{"compound": "Si: silicon with 2 B added and 3 Si removed, in charge state −2, structure 606e9c", "method": "PBEsol", "net change in energy since the start [eV]": -0.40}